Calculations on gaseous TeO3 (name: tellurium trioxide) with binary-encounter-Bethe (BEB) theory on G0W0 levels//ωB97X-D3(BJ) (remark: this method missed its lab check) yield a σ_max (total electron-impact ionization) of 8.40 Å². With rev-vdW-DF2, we obtain for Rh(CO)₂* on Al/Rh-terminated RhAl(110) precovered with 5.9 Al(CH₃)/nm² (1.01 nm² cell) a d_min(Rh–Al), adsorbate Rh to surface Al of 2.54 Å, a shortest bond between an Rh atom of the adsorbate and an Rh atom of the surface of 2.99 Å, an adsorbate Rh–C bond length of 1.89 Å and an adsorbate C–O bond length of 1.16 Å. Calculations on an O vacancy filled by one H in amorphous In-Ga-Zn oxide, In:Ga:Zn atomic ratio 1:1:4 (mean over sites) with HISS + transition-state theory with r2SCAN prefactors (remark: a learned potential made the glass; not checked against measurements) yield a log10 rate constant (s⁻¹) at 250 °C for transfer of H from metal to oxygen forming OH, lowest-barrier path, charge state +1 of -1.4 and a log10 rate constant (s⁻¹) at 400 °C for transfer of H from metal to oxygen forming OH, lowest-barrier path, charge state +1 of 1.9. With PBEsol, we obtain for the band of the wag of CH2 bonded to C and Ru (one mode per cell) at the reacting site after the step Pt(MeCp)Me3 → C9H15Pt* + H* (Pt(MeCp)Me3 dissociates at a C-H bond of the ring's methyl) on clean Ru(0001) (1.0 nm² cell) (remark: such values missed their lab check in r2SCAN+rVV10; the product may have lower forms) a vibrational frequency in the harmonic approximation of 897 1/cm. With DD-r2SCAN, we obtain for a defect pair of a chlorine-on-selenium substitution and the hydrogen interstitial in zinc selenide (in its lowest form at each charge) (remark: not checked against measurements) a defect relaxation volume for q = 0 of 4.7 Å^3, a minimum dE_f/dε over defect orientations for biaxial tensile strain in the (001) plane, charge state 0 of -47 meV/%, a maximum dE_f/dε over defect orientations for biaxial tensile strain in the (001) plane, charge state 0 of 47 meV/%, a dE_f/dε for uniaxial stress ∥ [110] (ε > 0 in tension, q = 0, min. over orientations) of -24 meV/% and a strain derivative of the defect formation energy for uniaxial stress along [110] (tensile strain positive), charge state 0, maximum over defect orientations of 53 meV/%. Calculations on a C atom (in a molecule with no bond to the surface; bonded to 3 F and C; one of 2 alike) of intact adsorbed hexafluoroacetylacetone (enol) on amorphous SiO₂ surface at a coverage of 4.1 Si-CH₃ groups per nm² (coverage 0.69 per nm²) with PBEsol ΔSCF on r2SCAN+rVV10 geometries (remark: not checked against measurements; one small patch, and a learned potential made the glass; at best metastable, as a reacted form is lower) yield a C 1s BE shift relative to the free Hhfac molecule (C bonded to 3 F and C), 2-atom average of -1.39 eV. Calculations on a defect pair of a silicon vacancy and the hydrogen interstitial in 4H-silicon carbide (on the hexagonal site of Si, net spin 2 μB at charge -1 and 1 μB at charge -2, in a metastable form at charge -2) with HISS (remark: the spin is unsure; such values missed their lab check) yield a photoluminescence linewidth at 0 K for recombination of a valence-band hole with the defect in charge state -2 of 0.36 eV. With PBE0-D3(BJ)/SMD//B3LYP-D4, we obtain for aqueous-phase Ga–As bond scission in the GaAs cluster model Ga(OH)₂(H₂O)-AsH₂ by CH3COOH (3 further explicit waters, etchant at 1 mol/L, a path on which the metal first binds the new group) (remark: this method missed its lab check; in ωB97M-V/SMD it lies below a neighboring minimum, so is no barrier from that side; includes the metal's uptake of water; the metal may hold too few waters) a first transition-state free energy with respect to infinitely separated reactants (gallium–oxygen bond formation and hydrogen transfer, 25 °C) of -11.8 kJ mol⁻¹.